## SnZnTe2 (P-6m2)
HSE06@PBE results
remark: doubtful
theoretical band gap: 0.79 eV